DFT results

With r²SCAN+rVV10, we obtain for CsHgBr3 (Pm-3m) a shear modulus of 11.7 GPa, a Young's modulus of 31.1 GPa, a Poisson ratio of 0.33, a density of 5.57 g/cm³, a hydrostatic bulk modulus of 31.0 GPa and a universal anisotropy index of 0.14.
Calculations on Ta2VIr (Fm-3m) with DFT-r2SCAN yield a shear modulus of 99.6 GPa, a Young's modulus of 265 GPa, a Poisson ratio of 0.33, a density of 16 g/cm³, a hydrostatic bulk modulus of 257 GPa and a universal anisotropy index of 0.52.
Calculations on Ba8IrPt2 (C2/m) with DFT-r2SCAN yield a shear modulus of 8.9 GPa, a Young's modulus of 22.9 GPa, a Poisson ratio of 0.28, a density of 5.39 g/cm³, a hydrostatic bulk modulus of 17.1 GPa and a universal anisotropy index of 0.30.
Calculations on Mo2Ni6Rh (C2/m) with DFT-r2SCAN yield a shear modulus of 103 GPa, a Young's modulus of 272 GPa, a Poisson ratio of 0.32, a density of 10.1 g/cm³, a hydrostatic bulk modulus of 254 GPa and a universal anisotropy index of 0.87.
Calculations on CaY3Ag4 (P4/mmm) with DFT-r2SCAN yield a shear modulus of 26.7 GPa, a Young's modulus of 70.2 GPa, a Poisson ratio of 0.32, a density of 6.38 g/cm³, a hydrostatic bulk modulus of 63.3 GPa and a universal anisotropy index of 0.13.
With DFT-r2SCAN, we obtain for BaAgPdF6 (P1) a shear modulus of 20.1 GPa, a Young's modulus of 54.1 GPa, a Poisson ratio of 0.35, a density of 6.03 g/cm³, a hydrostatic bulk modulus of 58.6 GPa and a universal anisotropy index of 0.11.
With DFT-r2SCAN, we obtain for HfBe (Cmcm) a shear modulus of 76.2 GPa, a Young's modulus of 189 GPa, a Poisson ratio of 0.24, a density of 10 g/cm³, a hydrostatic bulk modulus of 122 GPa and a universal anisotropy index of 0.55.
Calculations on Zr2AgAl2 (P4/mbm) with DFT-r2SCAN yield a shear modulus of 74.4 GPa, a Young's modulus of 183 GPa, a Poisson ratio of 0.23, a density of 5.99 g/cm³, a hydrostatic bulk modulus of 113 GPa and a universal anisotropy index of 0.53.
With DFT-r2SCAN, we obtain for LaPd2PtGe (I4mm) a shear modulus of 42.7 GPa, a Young's modulus of 116 GPa, a Poisson ratio of 0.35, a density of 10.7 g/cm³, a hydrostatic bulk modulus of 130 GPa and a universal anisotropy index of 0.12.
Calculations on Zr3CuAl3Si2 (P-62m) with DFT-r2SCAN yield a shear modulus of 81.4 GPa, a Young's modulus of 204 GPa, a Poisson ratio of 0.25, a density of 5.28 g/cm³, a hydrostatic bulk modulus of 136 GPa and a universal anisotropy index of 0.37.
Measurements on Pb3Mg3(TeO6)(PO4)2 (P321) find a density of 5.763 g/cm³ (trigonal, X-ray density, X-ray diffraction). With DFT-r2SCAN, we obtain for Pb3Mg3(TeO6)(PO4)2 (P321) a shear modulus of 27.6 GPa, a Young's modulus of 74.1 GPa, a Poisson ratio of 0.34, a density of 5.74 g/cm³, a hydrostatic bulk modulus of 76.8 GPa and a universal anisotropy index of 0.58.
With DFT-r2SCAN, we obtain for MoTe2O7 (P21/c) a shear modulus of 23.0 GPa, a Young's modulus of 54.6 GPa, a Poisson ratio of 0.19, a density of 5.13 g/cm³, a hydrostatic bulk modulus of 26.2 GPa and a universal anisotropy index of 1.4.